When the band of the Si-O stretch of O bonded to Hf and Si (mixed with the Hf-O stretch of O bonded to Hf and Si; one mode per cell) at the reacting site after the step O-HfCl3* + H2S → O-HfCl2(SH)* + HCl (earlier: HfCl4 binds at O-H and loses Cl as HCl) on (101)-oriented alpha-cristobalite SiO₂ with 4.9 Q3 Si-OH surface sites per nm² (computational cell 1.6 nm² in area) is calculated with r2SCAN+rVV10 (remark: the product may have lower forms), the mean internuclear distance r of the bonds taking part in the stretch is 1.617 Å, the k_∥ (Cartesian, interatomic, along the bond) is 24.0 eV/Å² and the fraction of the band's vibrational character from the assigned motion is 52 %.
We ran PBEsol on the band of the antisymmetric Ru-C stretch of CH bonded to two C and Ru (one mode per cell) at the reacting site after the step O-H* + RuCp2 → O-Ru(C5H5)* + CpH on HfO₂(-111) (monoclinic, hydroxylated, terminal OH 2.3/nm², bridging OH 2.3/nm²) (computational cell 1.3 nm² in area) (remark: the product may have lower forms) and found that its mean internuclear distance r of the bonds taking part in the stretch is 2.135 Å.